DFT results

According to r2SCAN, MgRhCuGa (space group F-43m) has a wavelength (dip in reflectance) of 440 nm and a reflectance (dip in reflectance) of 32 %. According to r2SCAN, Li2ZrAs2 (space group P-3m1) has a wavelength (dip in reflectance) of 450 nm and a reflectance (dip in reflectance) of 24 %. At the r2SCAN level, Ta2WFe (space group #225) shows a wavelength (dip in reflectance) of 740 nm and a reflectance (dip in reflectance) of 59 %. According to r2SCAN+rVV10, Ca2CeN2 (space group R-3m) has a wavelength (dip in reflectance) of 700 nm and a reflectance (dip in reflectance) of 15 %. At the r2SCAN+rVV10 level, Sr3InN (space group #221) shows a wavelength (dip in reflectance) of 500 nm and a reflectance (dip in reflectance) of 22 %. At the r2SCAN level, ZrTaNbIr (space group #216) shows a wavelength (dip in reflectance) of 620 nm and a reflectance (dip in reflectance) of 57 %. At the r2SCAN level, ScAg2Ga (space group #194) shows a wavelength (dip in reflectance) of 400 nm and a reflectance (dip in reflectance) of 48 %. According to r2SCAN, CaRuPd2Ga4 (space group #166) has a wavelength (dip in reflectance) of 410 nm and a reflectance (dip in reflectance) of 38 %. According to r2SCAN, Y2BiWO8 (space group #65) has a wavelength (dip in reflectance) of 410 nm and a reflectance (dip in reflectance) of 14 %. At the r2SCAN level, CsCl-type MnHg (space group Pm-3m) shows a wavelength (dip in reflectance) of 560 nm and a reflectance (dip in reflectance) of 36 %. At the r2SCAN level, Mg2Cu5Zn (space group #123) shows a wavelength (dip in reflectance) of 460 nm and a reflectance (dip in reflectance) of 37 %. At the r2SCAN level, LaScAl2 (space group P4/mmm) shows a wavelength (dip in reflectance) of 530 nm and a reflectance (dip in reflectance) of 56 %. At the r2SCAN level, NbCoRuAl (space group #216) shows a wavelength (dip in reflectance) of 630 nm and a reflectance (dip in reflectance) of 46 %. At the r2SCAN level, CoIrTe6 (space group #148) shows a wavelength (dip in reflectance) of 430 nm and a reflectance (dip in reflectance) of 56 %. At the r2SCAN+rVV10 level, Ca4NTe2 (space group #139) shows a wavelength (dip in reflectance) of 640 nm and a reflectance (dip in reflectance) of 8 %. According to r2SCAN+rVV10, CsTl4Sb2 (space group Cmmm) has a wavelength (dip in reflectance) of 470 nm and a reflectance (dip in reflectance) of 47 %. At the r2SCAN level, ordered SrNiAs0.5P0.5 (space group #187) shows a wavelength (dip in reflectance) of 610 nm and a reflectance (dip in reflectance) of 46 %. According to r2SCAN, YAu3 (space group #223) has a wavelength (dip in reflectance) of 510 nm and a reflectance (dip in reflectance) of 51 %. According to r2SCAN, Th4PdPt3 (space group #25) has a wavelength (dip in reflectance) of 400 nm and a reflectance (dip in reflectance) of 38 %. At the r2SCAN level, YIr2In7 (space group #139) shows a wavelength (dip in reflectance) of 430 nm and a reflectance (dip in reflectance) of 45 %. According to r2SCAN, MgGa (space group #63) has a wavelength (dip in reflectance) of 740 nm and a reflectance (dip in reflectance) of 46 %. According to r2SCAN, Nb4AuC2O (space group #187) has a wavelength (dip in reflectance) of 460 nm and a reflectance (dip in reflectance) of 48 %. At the r2SCAN+rVV10 level, La3PSe2 (space group #15) shows a wavelength (dip in reflectance) of 660 nm and a reflectance (dip in reflectance) of 7 %. At the r2SCAN level, Y2CoRuSi2 (space group #115) shows a wavelength (dip in reflectance) of 580 nm and a reflectance (dip in reflectance) of 44 %.